Computed values

According to DFT (PBEsol), rhombohedral In₅Sb₄Bi [R3m, rhombohedral] (+0.75% uniaxial strain along [0001]) has a strain energy of 0.399 meV/atom and a σ (uniaxial, tension positive) of 0.471 GPa.
According to DFT (PBE), monoclinic SnSi₃S₈ [C2, monoclinic] (+3.6% shear strain between [010] and [001]) has a strain energy of 2.200 meV/atom and a τ of 0.795 GPa.